DFT results

Mo (Im-3m), free-standing 4.01 nm thick (110) film, 18 atomic layers | PBEsol on rescaled r²SCAN geometries | electronic density of states at the Fermi energy, N(EF) 0.641 states/(eV atom)
MoP (P-6m2, #187), freestanding (10-10) thin film (t = 0.84 nm), non-symmetric slab, 6 layers of atoms, phosphorus-terminated upper face decorated with ordered fluorine adatoms at an areal density of 9.7 nm⁻² | PBEsol on rescaled r²SCAN geometries | density of states at the Fermi energy per conductor atom 0.681 states/(eV atom)
Al2Sc (Fd-3m, #227), Al randomly substituted for Sc, 5.9 defects per 100 lattice sites, i.e. 18% of the Sc sublattice | LDA on PBEsol geometries | electronic density of states at the Fermi energy, N(EF) 0.58 states/(eV atom)
W (Im-3m), randomly placed interstitial C atoms, 6.0 per 100 lattice sites | LDA on PBEsol geometries | electronic density of states at the Fermi energy, N(EF) 0.52 states/(eV atom)
non-crystalline Ir80N20, quenched from the melt | r²SCAN on PBEsol geometries (remark: some light atoms bonded to each other; a learned potential made the glass) | Fermi-level density of states 0.83 states/(eV atom)
non-crystalline VSi2, quenched from the melt | LDA on PBEsol geometries (remark: not fully relaxed; a learned potential made the glass) | Fermi-level density of states 0.60 states/(eV atom) | energy above the P6222 crystal 0.381 eV/atom
Cu (Fm-3m, #225), N atoms randomly occupying interstitial sites, N_defects/N_sites = 12.0/100 | DFT-PBEsol | electronic density of states at the Fermi energy, N(EF) 0.33 states/(eV atom)
AuAl (P21/m, #11), random distribution of gold vacancies, 6.0 defects per 100 lattice sites, i.e. 12% of the Au sublattice | DFT-PBEsol (remark: the perfect host distorts too; a cell changed shape, which a film might not allow) | electronic density of states at the Fermi energy, N(EF) 0.25 states/(eV atom)
WSi2 (I4/mmm), randomly placed interstitial H atoms, 3.2 per 100 lattice sites | r²SCAN on PBEsol geometries | electronic density of states at the Fermi energy, N(EF) 0.12 states/(eV atom)
NiSi (Pnma), free-standing 0.84 nm thick (001) film, 12 atomic layers, both faces Si-terminated and cut 0.59 Å above the next Ni layer, with 5.9 H atoms/nm² adsorbed in an ordered layer on the top face | DFT (r2SCAN) | density of states at the Fermi energy per conductor atom 0.377 states/(eV atom)
Al (Fm-3m, #225), freestanding (111) thin film (t = 0.69 nm), thickness: 3 atomic layers, adsorbate: F (ordered, top side only), coverage: 7.3 atoms/nm² | PBEsol on rescaled r²SCAN geometries (remark: partly reconstructed from the ideal cut) | density of states at the Fermi energy per conductor atom 0.461 states/(eV atom)
CoAl (Pm-3m), free-standing 0.93 nm diameter [110] nanowire, 24 atoms per repeat, as Al12Co12 | r²SCAN on rescaled PBEsol geometries | electronic density of states at the Fermi energy, N(EF) 0.588 states/(eV atom)